First-principles data

crystal	space group	functional	modulus of rigidity [GPa]	modulus of elasticity [GPa]
Tl4TiO4	I-4	r2SCAN+rVV10	11	30